First-principles data

CaHfN2 (space group R-3m, #166), (10-10) slab, film thickness 9.4 Å
functional: r2SCAN+D3(BJ)
γ_surf: 3.62 J m-2